Computed values

the reaction CO2* → CO* + O* on Si-terminated CoSi2(111) precovered with 3.6 CO per nm² (cell cross-section 1.12 nm^2) was studied in harmonic transition-state theory on RPBE//rev-vdW-DF2 (remark: any barrier to entering the layer is left out), where its log10 of the reaction probability per collision from the gas (300 °C, if the layer doesn't block it) equals -9.6.
A Ga atom (neighbours O at 1.82, 1.89 and 1.93 Å; H at 1.56 Å; nearest metal Ga at 2.88 Å; 1.56 Å from the defect) at an O vacancy holding one H (charge +1; as H on metal; the missing O was bonded to 2 In and 2 Ga; nearest metals In at 2.2 Å, Ga at 2.4 Å, Ga at 2.4 Å, In at 2.8 Å and Ga at 3.4 Å) in a-InGaO (In:Ga = 1:1) was studied in HSE06 ΔSCF on r²SCAN geometries (remark: not checked against measurements; a learned potential made the glass; without the cell's charged background, about 0.2 eV higher per unit of positive charge), where its core-level Ga 2p binding-energy shift (relative to its element's mean in the defect-free film) equals -0.15 eV.
cubic CaF2 (calcium fluoride) in Fm-3m, #225 (C1 (fluorite) structure, fully relaxed tensile deformation in the [100] direction) was studied in HSE06 on r²SCAN geometries (remark: the same calculation in r2SCAN missed its lab check; in r2SCAN an instability sets in before the peak), where its ideal tensile strength (estimated at r2SCAN's peak strain) equals 40.5 GPa.
A surface O atom (bonded to 2 Zn, and to Hf of the adsorbate; accepting an H bond from O; 1.7 Å below the adsorbate-free surface's top heavy atom) beside intact adsorbed HfCl4 on am-InGaZnO4 with a surface OH concentration of 6.9 per nm² (0.86 nm⁻² coverage) was studied in HSE06 ΔSCF on r²SCAN+rVV10 geometries (remark: its lab check passed, but had no case like this; one small patch, and a learned potential made the glass; the surface is metastable, as it has a lower form; a bond of the surface opens), where its core-level O 1s binding energy (from the vacuum level of the adsorbate-free surface, calibrated to one measured line) equals 534.52 eV and its core-level O 1s binding-energy shift (relative to the substrate's own line) equals -0.01 eV.